Computed values

Calculations on HgTe (mercury(II) telluride) (F-43m, no. 216) with HSEsol yield a C33 of 58.8 GPa, a C44 of 23.7 GPa and a C66 of 23.7 GPa. When it is measured, the C44 is 20.4 GPa (single crystal, 290 K).
With LAK, we obtain for chalcopyrite zinc tin diarsenide (I-42d, no. 122) a C33 of 92.1 GPa, a C44 of 46.4 GPa and a C66 of 46.1 GPa.
With BEEF-vdW, we obtain for rock-salt europium monotelluride (Fm-3m, no. 225) a C33 of 76.6 GPa, a C44 of 15.3 GPa and a C66 of 15.3 GPa. Measurements on it find a C44 of 16.3 GPa (77.6 K).
Calculations on MAX-phase Ti2GeC with HSE06+D3 yield a C33 of 362 GPa, a C44 of 160 GPa and a C66 of 130 GPa.